Calculated properties

Re3N [P-6m2, #187] was studied in PBEsol + Boltzmann transport with electron-phonon scattering (remark: the same calculation in r2SCAN missed its lab check on Hall coefficients for a constant mean free path), where its ordinary Hall effect (OHE) coefficient in a weak a-axis magnetic field at 295 K (negative for electrons) equals 0.273 ×10⁻¹⁰ m³/C, its normal Hall coefficient at 295 K in a weak magnetic field parallel to c (negative for n-type conduction) equals -1.44 ×10⁻¹⁰ m³/C, its ordinary Hall effect (OHE) coefficient averaged over orientations at 295 K (weak field, negative for electrons) equals -0.298 ×10⁻¹⁰ m³/C and its Hall mobility μH limited by electron-phonon scattering (T = 295 K, from orientationally averaged quantities) equals 2.3 cm2/V·s.
Zr5Te4 [I4/m, #87] (DFT-r2SCAN optimised crystal structure) was studied in r2SCAN + spin-orbit coupling + Boltzmann transport with a constant relaxation time (remark: the same calculation in r2SCAN missed its lab check on Hall coefficients for a constant mean free path; a component's sign depends on the scattering that is assumed), where its ordinary Hall effect (OHE) coefficient in a weak a-axis magnetic field at 295 K (negative for electrons) equals 2.37 ×10⁻¹⁰ m³/C, its normal Hall coefficient at 295 K in a weak magnetic field parallel to c (negative for n-type conduction) equals 9.04 ×10⁻¹⁰ m³/C and its ordinary Hall effect (OHE) coefficient averaged over orientations at 295 K (weak field, negative for electrons) equals 4.59 ×10⁻¹⁰ m³/C.
Ba3CrN3 [P63/m] (r2SCAN structure) was studied in PBEsol + Boltzmann transport with a constant relaxation time (remark: the same calculation in r2SCAN missed its lab check on Hall coefficients for a constant mean free path; the structure isn't fully relaxed; a component's sign depends on the scattering that is assumed; so anisotropic that a polycrystal's value can lie far from the mean; numerically unsure, as it hardly conducts in one direction), where its ordinary Hall effect (OHE) coefficient in a weak a-axis magnetic field at 295 K (negative for electrons) equals 12.0 ×10⁻¹⁰ m³/C, its normal Hall coefficient at 295 K in a weak magnetic field parallel to c (negative for n-type conduction) equals 537 ×10⁻¹⁰ m³/C and its ordinary Hall effect (OHE) coefficient averaged over orientations at 295 K (weak field, negative for electrons) equals 187 ×10⁻¹⁰ m³/C.
Within r2SCAN + spin-orbit coupling + Boltzmann transport with a constant mean free path, PdPb2 [I4/mcm] (r2SCAN structure) (remark: the same calculation in r2SCAN missed its lab check; a component's sign depends on the scattering that is assumed) is found to have an ordinary Hall effect (OHE) coefficient in a weak a-axis magnetic field at 295 K (negative for electrons) of -0.118 ×10⁻¹⁰ m³/C, a normal Hall coefficient at 295 K in a weak magnetic field parallel to c (negative for n-type conduction) of -1.68 ×10⁻¹⁰ m³/C and an ordinary Hall effect (OHE) coefficient averaged over orientations at 295 K (weak field, negative for electrons) of -0.640 ×10⁻¹⁰ m³/C.